Simulation summary

## PdPtCuAg [R3m, No. 160]
r2SCAN results
remark: metallic, and in good metals electrons carry most of the heat
Pugh ratio (K/G): 3.02
speed of longitudinal sound waves: 4.36 km s⁻¹
speed of sound (transverse waves): 2.09 km s⁻¹
mean sound velocity v_m: 2.35 km s⁻¹
Debye temperature (Θ_D): 285 K
lower limit of lattice thermal conductivity: 0.79 W/m·K

## CuMnPu2O8 [Cmmm, No. 65]
r2SCAN results
absolute local spin moment on Cu including SOC: 0.66 μB
absolute local spin moment on Mn including SOC: 3.06 μB
absolute local spin moment on Pu including SOC: 2.38 μB
total spin magnetic moment with spin-orbit coupling: 7.75 μB per formula unit

## Na3Mg(CO3)(PO4) [P2_1/m, No. 11]
r2SCAN results
formation energy: -2.3 eV/atom

## Ca3Pt9GeB2 [P-3m1]
r2SCAN results
DOS at the Fermi level: 0.26 per eV per atom

## TiTaSi [Fddd, No. 70]
r2SCAN results
K_0: 190 GPa

## Sr2Ca3Bi2Cu4O12 [I4/mmm]
r2SCAN results
formation energy: -1.9 eV/atom

## KCrSe2 [R3m, No. 160]
r2SCAN results
energy above the hull (EAH): 7 meV/atom
E_coh: 3.47 eV/atom
calculated density: 4.38 g/cm^3

## Bi2Te3 [Pnma]
r²SCAN+rVV10 shifted to the HSE06 gap results
zero-frequency electronic refractive index: 4.64
ε_∞: 21.5
refractive index n (λ = 589 nm): 5.80
long-wavelength birefringence: 0.848
birefringence at a wavelength of 589 nm: 0.516
E_onset (direct absorption, α = 1/μm): 1.08 eV
measured: Bi2Te3 (phase not stated): refractive index 9.2 (mean over infrared transmission region), electronic permittivity 85 (in the basal plane, 15 K, infrared reflectance)